Simulation summary

With HISS, we obtain for a (100)-oriented Sn<sub>4</sub>CdSe<sub>5</sub> surface (space group I4/m) (9.3 Å film) a calculated smallest direct gap of 1.640 eV.
With GW (G₀W₀@PBE), we obtain for a (100)-oriented GaTlSe<sub>2</sub> surface (space group I4/mcm) (11.9 Å film) a calculated smallest direct gap of 1.631 eV.
With DFT-HSE06, we obtain for the (100) surface of BiSO (space group I4/mmm) (3.9 Å film) a calculated smallest direct gap of 2.557 eV.
Calculations on a (010)-oriented P<sub>4</sub>N<sub>6</sub>O surface (space group Pnnm) (3.4 Å film) with DFT-HSE06 yield a calculated smallest direct gap of 2.180 eV.
Calculations on a (100)-oriented ScSr<sub>2</sub>O<sub>3</sub>F surface (space group P4/nmm) (6.0 Å film) with DFT-HSE06 yield a calculated smallest direct gap of 3.976 eV.
Calculations on a (001)-oriented BiF<sub>2</sub>Cl surface (space group Cmcm) (10.8 Å film) with HSEsol yield a calculated smallest direct gap of 4.541 eV.
Calculations on a (110)-oriented In<sub>4</sub>RbI<sub>5</sub> surface (space group I4/m) (7.7 Å film) with DFT-PBEsol yield a calculated smallest direct gap of 2.295 eV.
Calculations on the (010) surface of CdHg4SeTe4 (space group Imm2) (4.6 Å film) with DFT (LDA) yield a calculated smallest direct gap of 1.062 eV.
With DFT-HSE06, we obtain for a (11-20)-oriented AuCs<sub>5</sub>As<sub>2</sub> surface (space group R-3m) (12.3 Å film) a calculated smallest direct gap of 0.583 eV.
With optB88-vdW, we obtain for SnSr<sub>2</sub>S<sub>3</sub> (space group C2/c) a calculated smallest direct gap of 2.212 eV.
With rev-vdW-DF2, we obtain for an ultrathin sheet of Sc<sub>2</sub>Se<sub>3</sub> (space group P-3m1) (2 layers) a calculated smallest direct gap of 1.819 eV. Experimentally, bulk Sc2Se3 (Fddd) has a band gap of 2.13 eV.
With mBEEF, we obtain for a (010)-oriented GaAuTe<sub>3</sub> surface (space group P-1) (12.8 Å film) (remark: doubtful: the gap is so narrow that the bands may be crossed or inverted) a calculated smallest direct gap of 0.151 eV.